Simulation summary

bixbyite indium oxide in Ia-3, indium-site iron, S6-symmetric In site, charge +2, 3 unpaired electrons, no free-carrier scattering
functional: PBEsol (partly with r²SCAN force constants) + T-matrix and Boltzmann transport
remark: the same calculation in r2SCAN missed its lab check on dopants that give free carriers; the defect's scattering is probably a little low; leaves out scattering by the defect's spin or reorientation; the change in the bonds probably reaches beyond the atoms calculated
defect concentration at which κ_latt(300 K) is 10% below its defect-free value: 7.9e+19 per cm³

cubic diamond (carbon), titanium substitutional, zero net charge
functional: HSE06 (partly with r²SCAN force constants) + T-matrix and Boltzmann transport
remark: the same calculation in r2SCAN missed its lab check; from a small supercell, whose images affect the defect strongly
defect concentration at which κ_latt(300 K) is 10% below its defect-free value: 1.2e+18 per cm³
defect concentration at which κ_latt(300 K) is 50% below its defect-free value: 1.7e+19 per cm³

indium phosphide, indium-site carbon, neutral, off-center C, 1 unpaired electron
functional: r²SCAN + T-matrix and Boltzmann transport
remark: this method missed its lab check; leaves out scattering by the defect's spin or reorientation
defect concentration at which κ_latt(300 K) is 10% below its defect-free value: 2.4e+18 per cm³
defect concentration at which κ_latt(300 K) is 50% below its defect-free value: 3.5e+19 per cm³

baddeleyite-type hafnium oxide, hafnium-site silicon, direction-averaged, defect charge -2, carrier-phonon scattering not included
functional: HSE06 (partly with r²SCAN force constants) + T-matrix and Boltzmann transport
remark: the same calculation in r2SCAN missed its lab check on dopants that give free carriers; the defect's scattering is probably a little low; the host's anharmonic force constants fit less well than usual
defect concentration at which κ_latt(300 K) is 10% below its defect-free value: 4.7e+19 per cm³
defect concentration at which κ_latt(300 K) is 50% below its defect-free value: 6.6e+20 per cm³